## pair of neutral Sc and Hf atoms in vacuum, most stable electronic state found, E = 0 for the dissociated atoms
scalar-relativistic MP2 results
remark: not checked against measurements; lacks spin-orbit coupling, which matters here; far from CCSD(T), as second order isn't enough
E_int at R = 1.4 Å: 21.32 eV
E_int at R = 1.5 Å: 12.83 eV
E_int at R = 1.6 Å: 7.305 eV

## pair of neutral Pd and I atoms in vacuum, most stable electronic state found, E = 0 for the dissociated atoms
scalar-relativistic Hartree-Fock results
remark: not checked against measurements
E_int at R = 0.8 Å: 687.9 eV
E_int at R = 0.9 Å: 437.6 eV
E_int at R = 1 Å: 282.6 eV
E_int at R = 1.1 Å: 180.5 eV
E_int at R = 1.2 Å: 115.1 eV
E_int at R = 1.3 Å: 73.83 eV

## pair of neutral Ne and Sr atoms in vacuum, most stable electronic state found, E = 0 for the dissociated atoms
scalar-relativistic MP2 results
remark: not checked against measurements
E_int at R = 3 Å: 0.164 eV
E_int at R = 3.25 Å: 0.105 eV
E_int at R = 3.5 Å: 0.063 eV

## pair of neutral F and Zr atoms in vacuum, most stable electronic state found, E = 0 for the dissociated atoms
scalar-relativistic CCSD(T) results
remark: not checked against measurements
E_int at R = 1.3 Å: 5.536 eV
E_int at R = 1.4 Å: 0.251 eV
E_int at R = 1.5 Å: -3.044 eV
E_int at R = 1.6 Å: -4.972 eV

## pair of neutral Ne and Zr atoms in vacuum, most stable electronic state found, E = 0 for the dissociated atoms
scalar-relativistic r2SCAN results
remark: not checked against measurements; r2SCAN's free Zr atom has a configuration that isn't the lowest in CCSD(T)
E_int at R = 1.4 Å: 13.16 eV
E_int at R = 1.5 Å: 8.741 eV
E_int at R = 1.6 Å: 5.803 eV
E_int at R = 1.8 Å: 2.492 eV
E_int at R = 2 Å: 1.091 eV
E_int at R = 2.2 Å: 0.454 eV

## pair of neutral He and La atoms in vacuum, most stable electronic state found, E = 0 for the dissociated atoms
scalar-relativistic PBE0 results
remark: not checked against measurements
E_int at R = 0.35 Å: 669.7 eV
E_int at R = 0.4 Å: 485.5 eV
E_int at R = 0.45 Å: 363.4 eV
E_int at R = 0.5 Å: 277.9 eV
E_int at R = 0.6 Å: 167.4 eV
E_int at R = 0.7 Å: 103.1 eV

## pair of neutral Nb and Pt atoms in vacuum, most stable electronic state found, E = 0 for the dissociated atoms
scalar-relativistic LDA results
remark: not checked against measurements; lacks spin-orbit coupling, which matters here
E_int at R = 1.1 Å: 143.6 eV
E_int at R = 1.2 Å: 86.72 eV
E_int at R = 1.3 Å: 51.23 eV
E_int at R = 1.4 Å: 28.77 eV
E_int at R = 1.5 Å: 14.69 eV
E_int at R = 1.6 Å: 5.885 eV

## an isolated pair of neutral O and Tc atoms, lowest electronic state found, relative to the separate atoms
scalar-relativistic LDA results
remark: not checked against measurements
E_int at R = 0.45 Å: 931.7 eV
E_int at R = 0.5 Å: 690.5 eV
E_int at R = 0.6 Å: 380.8 eV
E_int at R = 0.7 Å: 205.1 eV
E_int at R = 0.8 Å: 109.8 eV
E_int at R = 0.9 Å: 58.23 eV

## an isolated pair of neutral Kr and W atoms, lowest electronic state found, relative to the separate atoms
scalar-relativistic LDA results
remark: not checked against measurements
E_int at R = 0.35 Å: 9052.4 eV
E_int at R = 0.4 Å: 6194.0 eV
E_int at R = 0.45 Å: 4370.1 eV
E_int at R = 0.5 Å: 3126.2 eV
E_int at R = 0.6 Å: 1635.1 eV
E_int at R = 0.7 Å: 919.1 eV

## pair of neutral K and Tl atoms in vacuum, most stable electronic state found, E = 0 for the dissociated atoms
scalar-relativistic Hartree-Fock results
remark: not checked against measurements
E_int at R = 0.3 Å: 8859.0 eV
E_int at R = 0.35 Å: 5975.7 eV
E_int at R = 0.4 Å: 4141.3 eV
E_int at R = 0.45 Å: 2942.3 eV
E_int at R = 0.5 Å: 2147.2 eV
E_int at R = 0.6 Å: 1225.9 eV

## pair of neutral Sc and Tc atoms in vacuum, most stable electronic state found, E = 0 for the dissociated atoms
scalar-relativistic MP2 results
remark: not checked against measurements; less sure, as one determinant describes the pair poorly; far from CCSD(T), as second order isn't enough
E_int at R = 1.8 Å: -2.872 eV

## pair of neutral Na and Y atoms in vacuum, most stable electronic state found, E = 0 for the dissociated atoms
scalar-relativistic CCSD(T) results
remark: not checked against measurements
E_int at R = 0.7 Å: 299.5 eV
E_int at R = 0.8 Å: 184.9 eV
E_int at R = 0.9 Å: 121.3 eV
E_int at R = 1 Å: 83.18 eV
E_int at R = 1.1 Å: 58.28 eV
E_int at R = 1.2 Å: 41.03 eV

## pair of neutral Rb and Zr atoms in vacuum, most stable electronic state found, E = 0 for the dissociated atoms
scalar-relativistic ωB97M-V results
remark: not checked against measurements
E_int at R = 0.3 Å: 9299.6 eV
E_int at R = 0.35 Å: 6200.8 eV
E_int at R = 0.4 Å: 4337.7 eV
E_int at R = 0.45 Å: 3172.7 eV
E_int at R = 0.5 Å: 2285.9 eV
E_int at R = 0.6 Å: 1236.5 eV

## pair of neutral Mg and Sc atoms in vacuum, most stable electronic state found, E = 0 for the dissociated atoms
scalar-relativistic Hartree-Fock results
remark: not checked against measurements
E_int at R = 1 Å: 74.27 eV
E_int at R = 1.1 Å: 51.09 eV
E_int at R = 1.2 Å: 35.02 eV
E_int at R = 1.3 Å: 24.38 eV
E_int at R = 1.4 Å: 17.34 eV
E_int at R = 1.5 Å: 12.70 eV

## pair of neutral Be and Ba atoms in vacuum, most stable electronic state found, E = 0 for the dissociated atoms
scalar-relativistic MP2 results
remark: not checked against measurements; less sure, as one determinant describes the pair poorly
E_int at R = 2 Å: 3.198 eV

## pair of neutral Si and Mn atoms in vacuum, most stable electronic state found, E = 0 for the dissociated atoms
scalar-relativistic MP2 results
remark: not checked against measurements
E_int at R = 0.45 Å: 976.7 eV
E_int at R = 0.5 Å: 723.9 eV
E_int at R = 0.6 Å: 424.3 eV
E_int at R = 0.7 Å: 264.8 eV
E_int at R = 0.8 Å: 162.8 eV
E_int at R = 0.9 Å: 97.36 eV

## pair of neutral Fe and Ba atoms in vacuum, most stable electronic state found, E = 0 for the dissociated atoms
scalar-relativistic CCSD(T) results
remark: not checked against measurements
E_int at R = 0.9 Å: 244.8 eV
E_int at R = 1 Å: 148.4 eV
E_int at R = 1.1 Å: 91.67 eV
E_int at R = 1.2 Å: 57.31 eV
E_int at R = 1.3 Å: 35.99 eV
E_int at R = 1.4 Å: 22.54 eV

## pair of neutral S and Ti atoms in vacuum, most stable electronic state found, E = 0 for the dissociated atoms
scalar-relativistic CCSD(T) results
remark: not checked against measurements
E_int at R = 1 Å: 70.65 eV
E_int at R = 1.1 Å: 44.84 eV
E_int at R = 1.2 Å: 28.82 eV
E_int at R = 1.3 Å: 17.45 eV
E_int at R = 1.4 Å: 9.480 eV
E_int at R = 1.5 Å: 4.131 eV

## pair of neutral Si and Ti atoms in vacuum, most stable electronic state found, E = 0 for the dissociated atoms
scalar-relativistic CCSD(T) results
remark: not checked against measurements
E_int at R = 0.15 Å: 10704.7 eV
E_int at R = 0.2 Å: 6124.4 eV
E_int at R = 0.25 Å: 3880.9 eV
E_int at R = 0.3 Å: 2664.4 eV
E_int at R = 0.35 Å: 1829.0 eV
E_int at R = 0.4 Å: 1280.3 eV

## pair of neutral N and Br atoms in vacuum, most stable electronic state found, E = 0 for the dissociated atoms
scalar-relativistic LDA results
remark: not checked against measurements
E_int at R = 0.4 Å: 985.4 eV
E_int at R = 0.45 Å: 708.3 eV
E_int at R = 0.5 Å: 521.1 eV
E_int at R = 0.6 Å: 301.4 eV
E_int at R = 0.7 Å: 183.3 eV
E_int at R = 0.8 Å: 110.5 eV

## pair of neutral Ba and Tl atoms in vacuum, most stable electronic state found, E = 0 for the dissociated atoms
scalar-relativistic LDA results
remark: not checked against measurements; lacks spin-orbit coupling, which matters here
E_int at R = 2 Å: 7.964 eV
E_int at R = 2.2 Å: 3.516 eV
E_int at R = 2.4 Å: 1.084 eV
E_int at R = 2.6 Å: -0.186 eV
E_int at R = 2.8 Å: -0.790 eV

## an isolated pair of neutral H and Ar atoms, lowest electronic state found, relative to the separate atoms
scalar-relativistic MP2 results
remark: not checked against measurements
E_int at R = 2 Å: 0.436 eV
E_int at R = 2.2 Å: 0.238 eV
E_int at R = 2.4 Å: 0.124 eV
E_int at R = 2.6 Å: 0.060 eV

## an isolated pair of neutral K and Lu atoms, lowest electronic state found, relative to the separate atoms
scalar-relativistic PBE0 results
remark: not checked against measurements
E_int at R = 2.2 Å: 2.501 eV
E_int at R = 2.4 Å: 1.387 eV
E_int at R = 2.6 Å: 0.732 eV
E_int at R = 2.8 Å: 0.345 eV
E_int at R = 3 Å: 0.139 eV
E_int at R = 3.25 Å: -0.061 eV

## isolated system of two neutral beryllium atoms, most stable electronic state found, E = 0 for the dissociated atoms
scalar-relativistic Hartree-Fock results
remark: not checked against measurements
E_int at R = 1.2 Å: 6.756 eV
E_int at R = 1.3 Å: 4.997 eV
E_int at R = 1.4 Å: 3.742 eV
E_int at R = 1.5 Å: 2.522 eV
E_int at R = 1.6 Å: 1.663 eV
E_int at R = 1.8 Å: 0.403 eV

## an isolated pair of neutral C and Al atoms, lowest electronic state found, relative to the separate atoms
scalar-relativistic LDA results
remark: not checked against measurements
E_int at R = 1.3 Å: 3.207 eV
E_int at R = 1.4 Å: 0.263 eV
E_int at R = 1.5 Å: -1.543 eV
E_int at R = 1.6 Å: -2.847 eV

## pair of neutral Ne and Sc atoms in vacuum, most stable electronic state found, E = 0 for the dissociated atoms
scalar-relativistic LDA results
remark: not checked against measurements
E_int at R = 0.9 Å: 67.62 eV
E_int at R = 1 Å: 45.51 eV
E_int at R = 1.1 Å: 30.26 eV
E_int at R = 1.2 Å: 19.62 eV
E_int at R = 1.3 Å: 12.43 eV
E_int at R = 1.4 Å: 7.715 eV

## pair of neutral Ar and Hg atoms in vacuum, most stable electronic state found, E = 0 for the dissociated atoms
scalar-relativistic CCSD(T) results
remark: not checked against measurements
E_int at R = 0.45 Å: 2773.4 eV
E_int at R = 0.5 Å: 2018.9 eV
E_int at R = 0.6 Å: 1145.1 eV
E_int at R = 0.7 Å: 679.4 eV
E_int at R = 0.8 Å: 409.5 eV
E_int at R = 0.9 Å: 254.3 eV

## pair of neutral Sc and Ga atoms in vacuum, most stable electronic state found, E = 0 for the dissociated atoms
scalar-relativistic r2SCAN results
remark: not checked against measurements
E_int at R = 0.2 Å: 11858.1 eV
E_int at R = 0.25 Å: 7214.0 eV
E_int at R = 0.3 Å: 4659.7 eV
E_int at R = 0.35 Å: 3181.9 eV
E_int at R = 0.4 Å: 2274.6 eV
E_int at R = 0.45 Å: 1643.0 eV

## pair of neutral B and W atoms in vacuum, most stable electronic state found, E = 0 for the dissociated atoms
scalar-relativistic LDA results
remark: not checked against measurements
E_int at R = 0.45 Å: 786.8 eV
E_int at R = 0.5 Å: 572.0 eV
E_int at R = 0.6 Å: 319.1 eV

## pair of neutral Cl and Ge atoms in vacuum, most stable electronic state found, E = 0 for the dissociated atoms
scalar-relativistic LDA results
remark: not checked against measurements
E_int at R = 1.8 Å: -3.329 eV
E_int at R = 2 Å: -4.714 eV

## pair of neutral Fe and Ru atoms in vacuum, most stable electronic state found, E = 0 for the dissociated atoms
scalar-relativistic r2SCAN results
remark: not checked against measurements
E_int at R = 1.2 Å: 33.69 eV
E_int at R = 1.3 Å: 18.41 eV
E_int at R = 1.4 Å: 9.566 eV
E_int at R = 1.5 Å: 4.561 eV
E_int at R = 1.6 Å: 1.293 eV
E_int at R = 1.8 Å: -1.448 eV

## an isolated pair of neutral Se and Ta atoms, lowest electronic state found, relative to the separate atoms
scalar-relativistic CCSD(T) results
remark: not checked against measurements; lacks spin-orbit coupling, which matters here
E_int at R = 1.6 Å: 9.688 eV
E_int at R = 1.8 Å: -0.016 eV
E_int at R = 2 Å: -3.853 eV